According to DFT-r2SCAN, SiGe3C4 (space group No. 8) has a calculated energy gap of 2.31 eV.
At the DFT-r2SCAN level, a (11-20)-oriented surface of PdTiGe (space group No. 187) (4.3 Å thick film) shows a calculated energy gap of 0.00 eV.
At the GW (G0W0@PBEsol) level, Sn2Ge6SeS3Te4 (space group No. 6) (remark: doubtful: the k-points may have missed a band edge, or a crossing of bands) shows a calculated energy gap of 0.32 eV.
According to rev-vdW-DF2, a (10-10)-oriented surface of AuHf6As2 (space group No. 189) (19.3 Å thick film) has a calculated energy gap of 0.00 eV.
At the DFT-PBEsol level, a (100)-oriented surface of Ag2NaCl3 (space group No. 139) (9.7 Å thick film) shows a calculated energy gap of 1.47 eV.
At the DFT-r2SCAN level, a (110)-oriented surface of In5ZnMg4 (space group No. 123) (6.7 Å thick film) shows a calculated energy gap of 0.00 eV.
According to DFT-r2SCAN, the (110) surface of HfZrSi2 (space group P4/mmm) (8.0 Å film) has a calculated energy gap of 0.00 eV.
According to DFT-HSE06, a (11-20)-oriented surface of Al3Ni2CoRu2 (space group No. 160) (8.2 Å thick film) has a calculated energy gap of 0.00 eV.
According to DFT-HSE06, a (100)-oriented surface of AuPtRhTi (space group No. 119) (7.9 Å thick film) has a calculated energy gap of 0.00 eV.
At the HISS level, RhIr3 (space group No. 139) shows a calculated energy gap of 0.00 eV.
According to r2SCAN+SOC, AlIrNbLi (space group No. 216) has a calculated energy gap of 0.27 eV.
At the HSEsol level, a sheet of SiTe (space group C2) (3 layers) shows a calculated energy gap of 0.89 eV. Experimentally, bulk SiTe (amorphous) has an optical gap of 1.24 eV (mobility edge to mobility edge transition, pump-probe reflectivity).